{"formula": "(0001) face of beta-Si3N4 carrying 6.0 NH2 and 6.0 NH groups per square nanometer", "case": "etch step (*N)2(*NH)Si(SH) + HCl(g) → (*N)2(*NH)SiCl + H2S(g) (HCl replacing SH), in-plane cell area of 1.50 nm²", "xc": "RPBE//r2SCAN+rVV10", "remark": "r2SCAN+rVV10 missed its lab check on barriers; a higher saddle may lie on the way; a lower path may exist; the saddle may be that of another motion", "barrier height relative to the separated reactants [eV]": 1.39, "E_a,rev (from adsorbed products) [eV]": 1.78}
{"formula": "interstitial H in amorphous In-Ga-Sn-Zn oxide (In:Ga:Sn:Zn = 2:1:1:2)", "case": "145-atom sample no. 5", "xc": "DD-PBE0 + transition-state theory with r2SCAN prefactors", "remark": "a learned potential made the glass; the activation energy is too high, to judge by measurements on In-Ga-Zn oxides", "E_a(D) of the defect (q = +1, 100–400 °C) [eV]": 1.31, "log10 of the diffusion pre-exponential factor D_0 in cm²/s, charge state +1, 100 to 400 °C": -0.9}